DFT results

When an O atom (neighbours Ga at 1.83 Å (which has 4 O), Ga at 1.87 Å (4 O), Zn at 2.03 Å (4 O)) in a-Ga-Zn-O (cation ratio Ga:Zn = 1:2) (defect-free quenched configuration #6, spectral broadening 1 eV, measured ZnO peak used as the energy calibration standard) is calculated with LAK with a full core hole on r2SCAN geometries (remark: such values missed their lab check; a learned potential made the glass), the O K-edge absorption threshold (taken at a cross-section of 0.25 Mb) is 532.51 eV, the center of mass of the O K-edge XAS spectrum between 528 and 548 eV is 538.38 eV, the position of the 1st of 2 absorption peaks at the O K edge is 534.8 eV and the hν at the 2nd of 2 O K-edge absorption maxima is 544.1 eV.
When an O atom (neighbours In at 2.07 Å (which has 4 O), Ga at 2.11 Å (6 O), In at 2.17 Å (6 O), In at 2.21 Å (5 O)) in amorphous In-Ga oxide (In:Ga = 3:1) (defect-free, quenched sample 7, 1 eV broadening, energy scale calibrated to ZnO's measured peak) is calculated with LAK with a full core hole on r2SCAN geometries (remark: such values missed their lab check; a learned potential made the glass), the O K-edge absorption threshold (taken at a cross-section of 0.25 Mb) is 531.75 eV, the center of mass of the O K-edge XAS spectrum between 528 and 548 eV is 538.31 eV, the position of the 1st of 4 absorption peaks at the O K edge is 533.7 eV, the hν at the 2nd of 4 O K-edge absorption maxima is 535.7 eV, the energy of the 3rd of 4 peaks in the O K-edge XAS spectrum is 538.8 eV and the energy of the 4th of 4 peaks in the oxygen K-edge X-ray absorption spectrum is 543.6 eV.
When an O atom (neighbours Ga at 1.82 Å (which has 4 O), Zn at 1.93 Å (4 O), Zn at 1.96 Å (3 O); 2.5 Å from the defect) at an O vacancy (charge 0; the missing O was bonded to 1 Ga and 3 Zn; nearest metals Zn at 1.5 Å, Zn at 1.6 Å, Zn at 1.6 Å, Ga at 2.6 Å and Zn at 3.2 Å) in a-Ga-Zn-O (cation ratio Ga:Zn = 1:5) (broadening width 1 eV, energies corrected to reproduce the experimental peak in ZnO) is calculated with r2SCAN with half a core hole (remark: such values missed their lab check; a learned potential made the glass), the O K-edge absorption threshold (taken at a cross-section of 0.25 Mb) is 531.28 eV, the center of mass of the O K-edge XAS spectrum between 528 and 548 eV is 538.92 eV, the position of the 1st of 2 absorption peaks at the O K edge is 537.4 eV and the hν at the 2nd of 2 O K-edge absorption maxima is 541.8 eV.
When an O atom (of a hydroxyl; neighbours In at 2.22 Å (which has 6 O), In at 2.25 Å (6 O), In at 2.37 Å (6 O); H at 0.983 Å; 0.98 Å from the defect) at interstitial H (charge +1; as a hydroxyl; nearest metals In at 2.7 Å, In at 2.8 Å, Zn at 2.8 Å, In at 2.9 Å and In at 3.1 Å) in amorphous In-Zn oxide (In:Zn = 2:1) (1 eV broadening, energy scale calibrated to ZnO's measured peak) is calculated with LAK with a full core hole on r2SCAN geometries (remark: such values missed their lab check; a learned potential made the glass), the O K-edge absorption threshold (taken at a cross-section of 0.25 Mb) is 533.61 eV, the center of mass of the O K-edge XAS spectrum between 528 and 548 eV is 539.16 eV, the position of the 1st of 2 absorption peaks at the O K edge is 535.6 eV and the hν at the 2nd of 2 O K-edge absorption maxima is 538.3 eV.
When an O atom (neighbours Ga at 1.89 Å (which has 4 O), Ga at 1.91 Å (5 O), Ga at 2.05 Å (5 O); 2.55 Å from the defect) at an O vacancy (charge +2; the missing O was bonded to 3 Ga and 1 Zn; nearest metals Ga at 1.9 Å, Ga at 2.3 Å, Zn at 2.5 Å, Ga at 2.8 Å and Ga at 3.0 Å) in amorphous Ga-Zn oxide (Ga:Zn = 5:1) (1 eV broadening, energy scale calibrated to ZnO's measured peak) is calculated with r2SCAN with a full core hole (remark: such values missed their lab check; a learned potential made the glass; includes a lasting rearrangement of the glass), the O K-edge absorption threshold (taken at a cross-section of 0.25 Mb) is 532.59 eV, the center of mass of the O K-edge XAS spectrum between 528 and 548 eV is 538.47 eV, the position of the 1st of 3 absorption peaks at the O K edge is 534.3 eV, the hν at the 2nd of 3 O K-edge absorption maxima is 536.6 eV and the energy of the 3rd of 3 peaks in the O K-edge XAS spectrum is 547.0 eV.
We ran LAK with a full core hole on r2SCAN geometries on an O atom (neighbours Ga at 1.80 Å (which has 4 O), Ga at 1.90 Å (6 O), Zn at 1.99 Å (4 O)) in a-Ga-Zn-O (cation ratio Ga:Zn = 2:1) (defect-free quenched configuration #2, spectral broadening 1 eV, measured ZnO peak used as the energy calibration standard) (remark: such values missed their lab check; a learned potential made the glass) and found that its O K-edge absorption threshold (taken at a cross-section of 0.25 Mb) is 532.41 eV, its center of mass of the O K-edge XAS spectrum between 528 and 548 eV is 538.56 eV, its position of the 1st of 2 absorption peaks at the O K edge is 534.9 eV and its hν at the 2nd of 2 O K-edge absorption maxima is 539.5 eV.
When an O atom (neighbours Ga at 1.89 Å (which has 4 O), Zn at 2.11 Å (5 O), In at 2.19 Å (6 O), In at 2.43 Å (5 O)) in amorphous In-Ga-Zn oxide (In:Ga:Zn = 2:3:1) (defect-free, quenched sample 5, 1 eV broadening, energy scale calibrated to ZnO's measured peak) is calculated with LAK with a full core hole on r2SCAN geometries (remark: such values missed their lab check; a learned potential made the glass), the O K-edge absorption threshold (taken at a cross-section of 0.25 Mb) is 531.49 eV, the center of mass of the O K-edge XAS spectrum between 528 and 548 eV is 538.35 eV, the position of the 1st of 3 absorption peaks at the O K edge is 533.0 eV, the hν at the 2nd of 3 O K-edge absorption maxima is 537.7 eV and the energy of the 3rd of 3 peaks in the O K-edge XAS spectrum is 540.4 eV.
We ran r2SCAN with a full core hole on an O atom (neighbours Zn at 1.97 Å (which has 4 O), Zn at 1.99 Å (4 O), Zn at 2.09 Å (4 O), In at 2.16 Å (5 O)) in a-In-Zn-O (cation ratio In:Zn = 1:2) (defect-free quenched configuration #4, spectral broadening 1 eV, measured ZnO peak used as the energy calibration standard) (remark: such values missed their lab check; a learned potential made the glass) and found that its O K-edge absorption threshold (taken at a cross-section of 0.25 Mb) is 531.59 eV, its center of mass of the O K-edge XAS spectrum between 528 and 548 eV is 538.39 eV, its position of the 1st of 2 absorption peaks at the O K edge is 535.1 eV and its hν at the 2nd of 2 O K-edge absorption maxima is 537.8 eV.
We ran r2SCAN with half a core hole on an O atom (neighbours In at 2.16 Å (which has 6 O), In at 2.16 Å (6 O), In at 2.18 Å (6 O)) in amorphous In-Zn oxide (In:Zn = 5:1) (defect-free, quenched sample 5, 1 eV broadening, energy scale calibrated to ZnO's measured peak) (remark: such values missed their lab check; a learned potential made the glass) and found that its O K-edge absorption threshold (taken at a cross-section of 0.25 Mb) is 530.59 eV, its center of mass of the O K-edge XAS spectrum between 528 and 548 eV is 538.01 eV, its position of the 1st of 3 absorption peaks at the O K edge is 532.6 eV, its hν at the 2nd of 3 O K-edge absorption maxima is 537.1 eV and its energy of the 3rd of 3 peaks in the O K-edge XAS spectrum is 543.0 eV.
We ran LAK with a full core hole on r2SCAN geometries on an O atom (of a hydroxyl; neighbours In at 2.09 Å (which has 5 O), In at 2.28 Å (6 O), In at 2.41 Å (6 O); H at 0.972 Å; 0.97 Å from the defect) at interstitial H (charge +1; as a hydroxyl; nearest metals In at 2.5 Å, In at 2.5 Å, In at 2.8 Å, In at 3.0 Å and In at 3.3 Å) in amorphous InGaZnO_x (In/Ga/Zn molar ratio 4/1/1) (broadening width 1 eV, energies corrected to reproduce the experimental peak in ZnO) (remark: such values missed their lab check; a learned potential made the glass) and found that its O K-edge absorption threshold (taken at a cross-section of 0.25 Mb) is 533.15 eV, its center of mass of the O K-edge XAS spectrum between 528 and 548 eV is 539.29 eV, its position of the 1st of 2 absorption peaks at the O K edge is 535.6 eV and its hν at the 2nd of 2 O K-edge absorption maxima is 540.8 eV.
We ran r2SCAN with a full core hole on an O atom (of a hydroxyl; neighbours Zn at 2.00 Å (which has 5 O), Zn at 2.00 Å (4 O), Zn at 2.02 Å (4 O); H at 1.022 Å; 1.02 Å from the defect) at interstitial H (charge +1; as a hydroxyl; nearest metals Zn at 2.4 Å, Zn at 2.4 Å, Zn at 2.4 Å, Zn at 2.5 Å and Zn at 2.5 Å) in amorphous In-Zn oxide (In:Zn = 1:5) (1 eV broadening, energy scale calibrated to ZnO's measured peak) (remark: such values missed their lab check; a learned potential made the glass) and found that its O K-edge absorption threshold (taken at a cross-section of 0.25 Mb) is 533.72 eV, its center of mass of the O K-edge XAS spectrum between 528 and 548 eV is 539.81 eV and its energy of the absorption maximum in the single-peaked O K-edge spectrum is 540.1 eV.
We ran LAK with a full core hole on r2SCAN geometries on an O atom (neighbours Ga at 1.85 Å (which has 4 O), Zn at 2.07 Å (5 O), In at 2.09 Å (5 O); 2.43 Å from the defect) at an O vacancy (charge +2; the missing O was bonded to 1 In and 2 Ga; nearest metals Ga at 2.4 Å, In at 2.5 Å, Ga at 2.5 Å, Zn at 2.9 Å and Zn at 3.3 Å) in amorphous InGaZnO_x (In/Ga/Zn molar ratio 1/3/2) (broadening width 1 eV, energies corrected to reproduce the experimental peak in ZnO) (remark: such values missed their lab check; a learned potential made the glass) and found that its O K-edge absorption threshold (taken at a cross-section of 0.25 Mb) is 531.50 eV, its center of mass of the O K-edge XAS spectrum between 528 and 548 eV is 538.28 eV, its position of the 1st of 3 absorption peaks at the O K edge is 533.6 eV, its hν at the 2nd of 3 O K-edge absorption maxima is 535.1 eV and its energy of the 3rd of 3 peaks in the O K-edge XAS spectrum is 539.4 eV.
We ran r2SCAN with half a core hole on an O atom (neighbours Zn at 1.96 Å (which has 3 O), Zn at 2.00 Å (4 O), In at 2.16 Å (5 O), In at 2.20 Å (4 O); 2.58 Å from the defect) at an O vacancy (charge 0; the missing O was bonded to 2 In and 1 Zn; nearest metals In at 1.8 Å, Zn at 2.0 Å, In at 2.1 Å, In at 3.5 Å and Ga at 3.5 Å) in amorphous InGaZnO_x (In/Ga/Zn molar ratio 4/2/3) (broadening width 1 eV, energies corrected to reproduce the experimental peak in ZnO) (remark: such values missed their lab check; a learned potential made the glass) and found that its O K-edge absorption threshold (taken at a cross-section of 0.25 Mb) is 531.40 eV, its center of mass of the O K-edge XAS spectrum between 528 and 548 eV is 538.57 eV, its position of the 1st of 3 absorption peaks at the O K edge is 533.2 eV, its hν at the 2nd of 3 O K-edge absorption maxima is 537.0 eV and its energy of the 3rd of 3 peaks in the O K-edge XAS spectrum is 546.5 eV.
We ran r2SCAN with a full core hole on an O atom (neighbours Zn at 1.96 Å (which has 4 O), In at 2.15 Å (5 O), In at 2.27 Å (6 O), In at 2.33 Å (6 O); 2.14 Å from the defect) at an O vacancy (charge +2; the missing O was bonded to 2 In and 2 Zn; nearest metals Zn at 2.2 Å, In at 2.3 Å, In at 2.5 Å, Zn at 2.5 Å and In at 3.4 Å) in amorphous InGaZnO_x (In/Ga/Zn molar ratio 10/1/1) (broadening width 1 eV, energies corrected to reproduce the experimental peak in ZnO) (remark: such values missed their lab check; a learned potential made the glass) and found that its O K-edge absorption threshold (taken at a cross-section of 0.25 Mb) is 531.17 eV, its center of mass of the O K-edge XAS spectrum between 528 and 548 eV is 538.15 eV, its position of the 1st of 4 absorption peaks at the O K edge is 532.9 eV, its hν at the 2nd of 4 O K-edge absorption maxima is 534.8 eV, its energy of the 3rd of 4 peaks in the O K-edge XAS spectrum is 536.9 eV and its energy of the 4th of 4 peaks in the oxygen K-edge X-ray absorption spectrum is 538.6 eV.
We ran r2SCAN with half a core hole on an O atom (of a hydroxyl; neighbours In at 2.13 Å (which has 6 O), In at 2.29 Å (6 O), In at 2.31 Å (5 O); H at 0.989 Å; 0.99 Å from the defect) at interstitial H (charge +1; as a hydroxyl; nearest metals In at 2.3 Å, In at 2.6 Å, In at 2.7 Å, In at 2.7 Å and Ga at 3.0 Å) in a-In-Ga-O (cation ratio In:Ga = 2:1) (broadening width 1 eV, energies corrected to reproduce the experimental peak in ZnO) (remark: such values missed their lab check; a learned potential made the glass) and found that its O K-edge absorption threshold (taken at a cross-section of 0.25 Mb) is 533.21 eV, its center of mass of the O K-edge XAS spectrum between 528 and 548 eV is 540.26 eV, its position of the 1st of 5 absorption peaks at the O K edge is 534.9 eV, its hν at the 2nd of 5 O K-edge absorption maxima is 537.1 eV, its energy of the 3rd of 5 peaks in the O K-edge XAS spectrum is 538.9 eV and its energy of the 4th of 5 peaks in the oxygen K-edge X-ray absorption spectrum is 540.8 eV.
When an O atom (neighbours Zn at 1.95 Å (which has 4 O), Zn at 1.97 Å (4 O), In at 2.14 Å (5 O), In at 2.28 Å (4 O); 3.15 Å from the defect) at an O vacancy (charge 0; the missing O was bonded to 3 In and 1 Zn; nearest metals In at 2.0 Å, Zn at 2.4 Å, In at 2.5 Å, In at 2.5 Å and In at 3.0 Å) in amorphous InGaZnO_x (In/Ga/Zn molar ratio 1/3/6) (broadening width 1 eV, energies corrected to reproduce the experimental peak in ZnO) is calculated with r2SCAN with half a core hole (remark: such values missed their lab check; a learned potential made the glass; it may ionize in a larger cell), the O K-edge absorption threshold (taken at a cross-section of 0.25 Mb) is 530.63 eV, the center of mass of the O K-edge XAS spectrum between 528 and 548 eV is 538.17 eV, the position of the 1st of 3 absorption peaks at the O K edge is 534.8 eV, the hν at the 2nd of 3 O K-edge absorption maxima is 537.2 eV and the energy of the 3rd of 3 peaks in the O K-edge XAS spectrum is 546.0 eV.